{"formula": "N substituting for O near the a-Al₂O₃/a-In₃GaZn₂O₈ interface", "case": "6.9 Å into the amorphous In3GaZn2O8 from interface 1", "xc": "HSE06", "remark": "one site in one model; the glass itself may hold the carrier; includes a wider rearrangement of the stack; this method missed its lab check", "transition level above valence band of amorphous In3GaZn2O8 (+5/+3) [eV]": 1.61, "transition level above valence band of amorphous In3GaZn2O8 (+3/-1) [eV]": 1.74}
{"formula": "Ga on Hf's site near the interface of amorphous HfO2 on amorphous In3GaZn2O8", "case": "5.8 Å into the amorphous HfO2 from interface 2, at a site bonded to 6 O", "xc": "TASK", "remark": "one site in one model; a metastable level in HSE06; involves a charge at which the stack's own anions bond to each other; the same calculation in HSE06 missed its lab check", "transition level above valence band of amorphous In3GaZn2O8 (+1/0) [eV]": 0.63}